DFT (PBEsol) predicts that a rutile TiO<sub>2</sub> supercell (8 formula units) with 2 Ga and 2 Ta substituting for Ti atoms (minimum-energy arrangement among those tried, cell and ions relaxed to zero stress, Cm, a ≤ b along the undistorted rutile axes, single-domain state, fixed cell, 0 K) (remark: the same calculation in r2SCAN+rVV10 missed its lab check; a very soft mode makes the permittivity uncertain along one axis; functionals disagree on whether it's polar; the cell is polar, so this may be a frozen ferroelectric's response; undoped rutile TiO2 comes out much too soft) has a smallest principal static dielectric constant ε<sub>s</sub>,min of 76.4, a second-largest principal static dielectric constant of 89.6 and a largest principal component of the total (electronic + ionic) static dielectric tensor of 362. r2SCAN meta-GGA gives an O atom (bonded to 1 In, 1 Ga and 1 Zn at 1.83 to 2.02 Å) in a-InGaZnO<sub>4</sub> model prepared by cooling at 3 K/ps (defect-free, melt-quenched sample 5) (remark: such values missed their lab check; a learned potential made the glass) a ¹⁷O C_Q of 5.22 MHz and an EFG tensor asymmetry of 0.31. r²SCAN+rVV10//rev-vdW-DF2 gives the reaction Al(N(CH3)2)(acac)* → Al(acac)* + N(CH3)2* on Al-terminated RuAl(100) (acac: acetylacetonate) (remark: the same calculation in rev-vdW-DF2 missed its lab check) an E<sub>TS</sub> − E<sub>IS</sub>, with the adsorbed reactant as initial state of 1.70 eV. ωB97M-V//r²SCAN+rVV10 gives HF adsorbed on amorphous Si<sub>3</sub>N<sub>4</sub> with 4.3 NH<sub>2</sub> and 4.3 NH per nm² (coverage 0.86 × 10¹⁴ cm⁻², molecular state) (remark: not checked against measurements; one small patch, and a learned potential made the glass; the surface is metastable, as it has a lower form) a binding energy to the surface (negative if bound) of -0.89 eV. HISS predicts that V<sub>O</sub> in ordered Hf<sub>0.5</sub>Zr<sub>0.5</sub>O<sub>2</sub> [Pc] (O site, CN = 2 Hf + 2 Zr, ⟨d⟩ = 2.19 Å, M = 0 μB (q = 0) and 1 μB (q = -1), metastable geometry for q = 0) (remark: the host also self-traps holes; such values missed their lab check) has a spectral width of the emission at T = 0 K (h⁺ capture, initial q = -1) of 0.51 eV. ωB97M(2)//PBE0-D3(BJ) predicts that the gas-phase reaction [InHCl2]2 → 2 InHCl2 (remark: not checked against measurements) has an enthalpy of dissociation at 298 K of 130.0 kJ mol⁻¹. r²SCAN+rVV10 gives α-PbO<sub>2</sub>-structured TiO<sub>2</sub> with 1 Zn_Ti and 1 W_Ti substitutions in 8 formula units (most stable arrangement identified, cell fully relaxed at 0 GPa) (remark: this method missed its lab check; these methods wrongly put other TiO2 phases below rutile; the α-PbO2-type cell's phonons weren't tested) an energy with the rutile phase taken as zero of -31.3 meV per formula unit. rev-vdW-DF2 gives the elementary step C<sub>2</sub>H<sub>2</sub>* + * → CHC* + H* on Ru(10-15) (remark: this method missed its lab check) an E<sub>TS</sub> − E<sub>IS</sub>, with the adsorbed reactant as initial state of 0.15 eV and a TS energy vs. gas-phase reactant of -3.18 eV. r²SCAN+rVV10//rev-vdW-DF2 gives CN* on CH-precovered Ir(111), 7.8 CH nm⁻² (1.03 nm² surface supercell) (remark: the same calculation in rev-vdW-DF2 missed its lab check on clean surfaces) a ΔE<sub>form</sub> with CH<sub>4</sub>, NH<sub>3</sub> and H<sub>2</sub> gases as the energy reference of 2.52 eV and a shift in adsorption energy vs. the clean surface (positive if weaker) of -0.01 eV. HSE06 hybrid DFT gives a regular C-C bond near the interface of SiO2 on the polar faces of 4H-SiC (model 4) (1.1 Å into the 4H-SiC from interface 1, the Si face, (0001), of 4H-SiC against SiO2, at a site bonded to 1 C + 3 Si) (remark: one site in one model; one charge is only metastable; this method missed its lab check; includes rebonding) a vertical -2 → -1 trap level referenced to the VBM of 4H-SiC of 2.25 eV, a reorganisation energy released in charge state -1 after vertical charge transition from -2 of 1.46 eV and a ΔQ (-1/-2) of 2.1 amu^½ Å. r²SCAN on r²SCAN+rVV10 geometries predicts that one Ne atom in hydrogen-free silicon oxycarbide glass with 9 atomic percent carbon (simulated as Si<sub>42</sub>C<sub>10</sub>O<sub>64</sub>) (lowest-energy site in one cell, centered 2.92 Å from the nearest atom of the pristine glass, shortest contact Ne–O 2.93 Å) (remark: not checked against measurements; the glass is a bond-switching model) has an E<sub>sol</sub> (vs. free gas, < 0 if bound) of -0.06 eV. LAK + Landauer transport gives Sc solutes at the symmetric Σ11 (113)[1-10] tilt boundary in fcc Cu (substitutional (Cu replaced), solute loading 4.72 atoms per nm²) (remark: the same calculation in r2SCAN missed its lab check on pure metals' clean boundaries; may not be converged) a solute-induced increase in specific grain boundary resistance of 0.456 fΩ m², an ASR (area-specific resistance) of 0.523 fΩ m², an electron reflection coefficient R (mean) of 37.2 % and a ballistic Landauer conductance per unit area of 0.7107 ×10¹⁵ S/m². ωB97X-D3(BJ) gives the reactant complex of the gas-phase reaction CoCp(CO) + B(OH)(OSiH3)2 → CoH(OB(OSiH3)2)Cp(CO) (triplet; second reactant: a molecular model of boron's hydroxyl; surface modeled: silica) a H-O bond length (bond that breaks during the reaction) of 0.96 Å, a H–O Mayer BO (bond cleaved in the reaction) of 0.90, a Co-H bond distance (bond that forms during the reaction) of 4.80 Å, a MBO(Co–H) for the bond formed during the reaction of 0.00, a Co-O bond distance (bond that forms during the reaction) of 4.18 Å and a MBO(Co–O) for the bond formed during the reaction of 0.00. RPBE-D3//r²SCAN+rVV10 gives atomic Cl adsorbed on bare rutile TiO<sub>2</sub>(110) (surface coverage 0.87 /nm²) (remark: not checked against measurements; a self-trapped state could be lower; the gap nearly closes, so it's sensitive to the cell and method; depends on the slab's thickness; a bond of the surface opens) a binding energy to the surface (negative if bound) of -0.98 eV and an E<sub>ad</sub> referenced to 0.5 Cl<sub>2</sub> of 0.31 eV. HSE06 hybrid DFT gives P<sub>C</sub> in C (carbon) [Fd-3m] (remark: the host's gap may be too narrow; this method missed its lab check) a (+1/0) CTL above the VBM of 4.66 eV and a (+1/0) CTL below the CBM of 0.64 eV. Experiment gives C (diamond, Fd-3m) a defect level below the conduction band of 600 meV (for P, shallow donor) and a defect level below the conduction band of 0.6 eV (for P, donor, approximate). rev-vdW-DF2 gives CH<sub>3</sub>C adsorbed on a (111) rhodium surface already carrying 6.0 CH<sub>3</sub>C per square nanometer (1.01 nm² surface supercell) an adsorbate net charge from Bader charge analysis of -0.24 e, a work-function difference between the surface with and without the adsorbate of -0.13 eV and an ω<sub>max</sub> of the adsorbate (harmonic) of 2984 cm^-1.